1. Au3Ag4 in Immm, +1.2% uniaxial strain along [010]: DFT-r2SCAN longest distance from Ag to its first shell of neighbours 2.930 Å, mean transverse strain -0.488 %
2. Ag2ZnSiS4 in Pc, -3% uniaxial strain along [001]: DFT-HSE06 longest distance from Ag to its first shell of neighbours 2.609 Å, mean transverse strain 1.054 %